Computed values

SrMg7Al5 in Cm, neutral Mg-on-Al antisite (12-fold site), 26-atom cell by r2SCAN => density of states within about 0.4 eV of the Fermi level 0.361 states/eV per atom